Formula; Space group; Case; Method; Remark; Result
lanthanum and tantalum co-doped Hf₀.₅Zr₀.₅O₂, monoclinic P21/c polymorph, 6.25% and 6.25% of cation sites respectively; -; epitaxially strained to the (001) plane of the polar phase at -2% biaxial strain, in its own lowest-energy orientation, single Hf₁₄Zr₁₄La₂Ta₂O₆₄ SQS; PBEsol; not checked against measurements; "εr^S (static, mean) 20.2; static permittivity normal to the film at fixed strain, with its long axis along the film's normal and its twofold axis in the film's plane 16.8; ⟨ε∞⟩ 5.19; lowest principal static dielectric constant at constant strain 16.6; intermediate principal static κ at fixed strain 20.9; maximum principal static dielectric constant, strain-clamped 23.1"
the hcp Os(0001) / hcp Ru(0001) junction; -; listed from the bottom up, strained by up to 0.6%, close-packed rows parallel; PBEsol + Landauer transport; "the same calculation in r2SCAN missed its lab check; an idealized interface"; "ASR (area-specific resistance) 0.0742 fΩ m²; mean probability of electron backscattering into the lower Os for incidence from that side 3.97 %; mean reflection coefficient for electrons arriving from the top Ru layer 16.4 %; G/A (Landauer) 1.375 ×10¹⁵ S/m²"
iPr-dad adsorbed on Co/Si-terminated CoSi(100); -; iPr-dad: 1,4-diisopropyl-1,4-diazabutadiene; r2SCAN+rVV10//rev-vdW-DF2; "the same calculation in rev-vdW-DF2 missed its lab check on binding energies; the energy of spin polarization is rev-vdW-DF2's; the slab's lower magnetic state isn't used"; "harmonic-oscillator adsorption free energy at 10 Pa, 200 °C -1.60 eV; harmonic-oscillator adsorption free energy at 10 Pa, 300 °C -1.27 eV; harmonic-oscillator adsorption free energy at 10 Pa, 400 °C -0.95 eV"
bare monoclinic HfO2(001); -; ordered monolayer of the sulfonic acid C12H26O3S (R-SO3H → RSO3* + H*, R = dodecyl, H* on a surface anion), 3.79 molecules per nm², 1 per cell; rev-vdW-DF2; -; "count of tail torsion angles in the gauche state 0 per cell; ⟨N_bonds⟩ (molecule–surface) 3 per molecule; mean O_ads–Hf_surf bond length 2.36 Å"
an isolated pair of neutral As and Au atoms; -; lowest electronic state found, relative to the separate atoms; scalar-relativistic Hartree-Fock; not checked against measurements; "interaction potential at an internuclear distance of 0.8 Å 552.8 eV; interaction potential at an internuclear distance of 0.9 Å 343.9 eV; interaction potential at an internuclear distance of 1 Å 216.6 eV; interaction potential at an internuclear distance of 1.1 Å 135.7 eV; interaction potential at an internuclear distance of 1.2 Å 85.13 eV; interaction potential at an internuclear distance of 1.3 Å 53.66 eV"
aqueous cleavage of the Si-O bond of Si(OH)2(O⁻)-OSiH3 (a cluster model of SiO2 in an alkali) by OH⁻; -; 3 additional explicit water molecules, 1 M etchant, associative mechanism; DLPNO-CCSD(T)/CBS//B3LYP-D4 plus ωB97M-V/SMD solvation; "this method missed its lab check; the change with temperature is unreliable; continuum solvation is poor at so high a charge"; log10 k (Eyring, per bond, k in s⁻¹, 80 °C, 1 M etchant) 2.2
the aqueous cleavage of the Si-N bond of Si(NH2)3-NHSiH3 (a cluster model of silicon nitride) by water (helped by H2SO4); -; 3 further explicit waters, etchant at 1 mol/L, its parts already together, associative path; LC-ωPBE-D3(BJ)/SMD//B3LYP-D4; "this method missed its lab check; probably overstates the barrier, as another protonated group would leave first; another path, with a much lower barrier, may be taken instead; ωB97M-V's Si-N barriers are far below those from measured etch rates"; "overall free-energy barrier ΔG‡ (25 °C, largest climb from the reactants or any earlier minimum) 40.6 kJ mol⁻¹; decadic logarithm of the Eyring–Polanyi rate per bond in s⁻¹ at 25 °C with the pre-formed etchant complex at 1 mol dm⁻³ 5.7"
AlN(0001) with three NH₂ and one NH₃ per four outermost Al atoms, one on each; -; "surface N atom (bonded to 2 H and N; accepting an H bond from N, donating an H bond to F; 1.1 Å above the adsorbate-free surface's top heavy atom) beside reacted F2 (split into HF (with H from the slab, with no bond to the surface) and F (on Al)), surface coverage 1.00 nm⁻²"; r2SCAN ΔSCF on r2SCAN+rVV10 geometries; "its lab check passed, but had no case like this; the slab has an unscreened polarization field; other products may be lower"; screening component of the substrate-referenced nitrogen 1s binding-energy shift 1.47 eV
gas-phase dissociative electron attachment e⁻ + SnCl(OMe) → SnCl⁻ + OCH3; -; -; CCSD(T)//ωB97X-D3(BJ); not checked against measurements; thermodynamic threshold energy at 0 K 2.17 eV
gas-phase oxidative addition Rh(C2H4)2(acac) + H2O → RhH(C2H4)2(acac)(OH); -; acac: acetylacetonate; transition-state theory with Eckart tunneling on PBE0-D3(BJ)//ωB97X-D3(BJ); "the same calculation in ωB97M-V missed its lab check on rates; may be far slower at low pressure"; "decadic logarithm of the reaction rate constant in cm³ per molecule per second at 100 °C in the high-pressure limit -35.2; decadic logarithm of the reaction rate constant in cm³ per molecule per second at 200 °C in the high-pressure limit -30.6; decadic logarithm of the reaction rate constant in cm³ per molecule per second at 300 °C in the high-pressure limit -27.6; decadic logarithm of the reaction rate constant in cm³ per molecule per second at 400 °C in the high-pressure limit -25.4"
wurtzite-type ZnO with calcium substituted on 8.33% of the cation sites; -; unstressed, disorder represented by a single Zn₄₄Ca₄O₄₈ quasirandom cell; r2SCAN; not checked against measurements; "static dielectric constant perpendicular to c at fixed strain 8.64; static relative permittivity εr along c at constant strain 9.78"
transition state for H penetration into the Al-terminated RuAl(100) surface; -; the most weakly bound atom of an adsorbed layer of 9.8 H atoms/nm² (7 per cell), with the others left on the surface, between its most stable site up to 2.15 Å deep and that 2.15 to 4.3 Å deep; rev-vdW-DF2; -; "max. host atom displacement (combined effect of all H in the cell) 0.51 Å; elastic energy stored in the cell's host lattice by all its hydrogen atoms 1.14 eV"
dissociative attachment process e + CrO₂ → O + CrO⁻ in the gas phase; -; -; r2SCAN-D4//ωB97X-D3(BJ); "not checked against measurements; a ground state's spin is unsure"; thermodynamic threshold energy at 0 K 4.19 eV
cyclo[C(CH₂CH₃)(SiH₃)CHCHCHCH]* to cyclo[C(CH₂CH₃)(SiH₂)CHCHCHCH]* + H* over Ru/Si-terminated CsCl-type RuSi(110); -; -; harmonic transition-state theory on r2SCAN+rVV10//rev-vdW-DF2; "the same calculation in rev-vdW-DF2 missed its lab check on barriers; it probably has a faster way to split"; "base-10 logarithm of the forward reaction rate constant in s⁻¹ at 200 °C 10.3; base-10 logarithm of the forward reaction rate constant in s⁻¹ at 300 °C 10.9; base-10 logarithm of the forward reaction rate constant in s⁻¹ at 400 °C 11.3; lg(k_rev/s⁻¹) at 300 °C, site-normalised, unit coverages 10.1; common logarithm of the reaction probability per molecule striking the surface from the gas at 300 °C 0.0"
the reaction CH2CCH2* → CH2CCH* + H* on Si-terminated NiSi2(111); -; -; optB88-vdW//rev-vdW-DF2; the same calculation in rev-vdW-DF2 missed its lab check; "energy barrier for the surface reaction from the adsorbed initial state 1.59 eV; ETS relative to the gas-phase reactant -0.39 eV"
ScIr3B; Pm-3m; r2SCAN structure; r2SCAN; -; ⟨vF⟩ 4.72 ×10⁵ m/s
clean Mo(110); -; "surface Mo atom (bonded to 10 Mo, and to O and C of the adsorbate; 0.1 Å above the adsorbate-free surface's top heavy atom) beside the adsorbed product of the step OMe* → O* + CH3* (earlier: OMe is adsorbed alone), surface coverage 0.89 nm⁻²"; r2SCAN on r2SCAN+rVV10 geometries; the product may have lower forms; "ground-state QTAIM charge of Mo 0.53 e; q_Bader(Mo) with the core hole (hole charge included) 0.08 e"
a single W adatom on bare wurtzite ZnO(10-10); -; unreacted with the surface; HSE06+D3(BJ)//r2SCAN+rVV10; "the same calculation in r2SCAN+rVV10 missed its lab check; rests on an intact structure that is metastable against reacting with the surface"; adatom adsorption energy vs. free atom, sign chosen so that positive means bound 2.74 eV
BHCl₂(a) → BHCl(a) + Cl(a) on the W(110) facet; -; -; optB88-vdW//rev-vdW-DF2; the same calculation in rev-vdW-DF2 missed its lab check; "energy barrier for the surface reaction from the adsorbed initial state 0.09 eV; ETS relative to the gas-phase reactant -2.25 eV"
one C atom filling a single Ti vacancy 1.0 Å beneath the Si-terminated (111) facet of TiSi₂ (C54); -; off-site relaxation of C, indices for a cell with a < b < c; r2SCAN+rVV10 on rescaled rev-vdW-DF2 geometries; "the same calculation in rev-vdW-DF2 missed its lab check on pure metals; the clean surface is partly reconstructed; reference state: metastable, as a structure with a displaced host atom lies lower"; seg. energy (ref. like site at depth 4.7 Å, negative favors this site) -2.04 eV
atomic boron adsorbed as a layer on Pt(111); -; in-plane cell area 1.29 nm²; r2SCAN+rVV10//rev-vdW-DF2; "the surface itself rearranges; lies above a mixture of thinner and denser layers in rev-vdW-DF2; may be far too high, as forms that rebuild the surface were set aside"; "mean energy of formation per adsorbate from BH₃(g) and H₂(g) at 11.7 per nm² -1.53 eV; mean energy of formation per adsorbate from BH₃(g) and H₂(g) at 16.3 per nm² -1.33 eV"
indium arsenide (InAs); -; vacancy on As's site, q = +1; r2SCAN; "a lower structure may have been missed; this charge state may not be the stable one"; "vacancy–In distance (2 nearest In atoms) 2.16 Å; radial distance r from the vacancy to its 3rd to 4th nearest indium atoms 3.09 Å"
polar orthorhombic (Pca21) HfO₂ with Al on 6.25% of the cation sites and compensating vacancies on 1.56% of the O sites; -; epitaxially strained to the (001) plane of the polar phase at 0% biaxial strain, in its own lowest-energy orientation, single Hf₃₀Al₂O₆₃ SQS; r2SCAN+rVV10; -; "Bader charge of Al (average) 2.59 e; Bader charge of Hf (average) 2.73 e; Bader charge of O (average) -1.38 e"
Ge(OH)₃-SnH₃(aq); -; unreacted, with the bond to be attacked shown as a dash; ωB97M-V/SMD//B3LYP-D4; -; "Wiberg index of the scissile Ge–Sn bond to the leaving group 0.86; intrinsic atomic orbital partial charge on the central germanium atom 1.27 e; IAO charge on the leaving Sn 0.58 e; highest occupied orbital eigenvalue εH -9.668 eV; energy of the lowest unoccupied molecular orbital (which may be diffuse) 0.619 eV"